DFT results

V4Pt [R-3m] by PBEsol (remark: without LO-TO splitting) → ω_max(Γ) 313 cm^-1
tetragonal perovskite O₃RuSr [I4/mcm] by MACE-MPA-0 (machine-learned potential) (remark: without LO-TO splitting) → ω_max(Γ) 594 cm^-1
Ag2HgGeS3Se [Cm] by LDA (remark: without LO-TO splitting) → ω_max(Γ) 364 cm^-1
F₆MoSr [P312] by AM05 (remark: without LO-TO splitting) → ω_max(Γ) 611 cm^-1
Ta2NbWO6 [R3] by PET-OMAD-S (machine-learned potential) (remark: without LO-TO splitting) → ω_max(Γ) 639 cm^-1
CdNa₂Se₂ [P3m1] by PBEsol (remark: without LO-TO splitting) → ω_max(Γ) 249 cm^-1
Ca3AuN [Pm-3m], +1.2% uniaxial strain along [001] by HSE06 (remark: without LO-TO splitting) → ω_max(Γ) 330 cm^-1
Ge₂SiSn₃ [I-4m2] by SevenNet-0 (machine-learned potential) (remark: without LO-TO splitting) → ω_max(Γ) 317 cm^-1
Ag₃Mg₂Nb [P4/mmm] by HSE06 (remark: without LO-TO splitting) → ω_max(Γ) 223 cm^-1
AgHfPdRh [Pmmm] by r²SCAN (remark: without LO-TO splitting) → ω_max(Γ) 213 cm^-1
I₂Li₄O [I4/mmm] by r²SCAN+D3(BJ)-ATM (remark: without LO-TO splitting) → ω_max(Γ) 590 cm^-1
BaSrPt2Ga2 [P-3m1] by HSE06 (remark: without LO-TO splitting) → ω_max(Γ) 187 cm^-1
D022 Pt₃Ta [I4/mmm], lattice fixed to that of VPt₃ by MACE-MPA-0 (machine-learned potential) (remark: without LO-TO splitting) → ω_max(Γ) 167 cm^-1
L12-ordered AgCu₃ by PET-OMAD-S (machine-learned potential) (remark: without LO-TO splitting) → ω_max(Γ) 231 cm^-1
Sn5S2Te3 [Cm], +1% biaxial strain in the (001) plane by SevenNet-0 (machine-learned potential) (remark: doubtful: it relaxed to a cell whose proportions differ from the given one's by over 8%; without LO-TO splitting) → ω_max(Γ) 177 cm^-1
AsO₃Y [R3m] by r²SCAN+D3(BJ)-ATM (remark: without LO-TO splitting) → ω_max(Γ) 752 cm^-1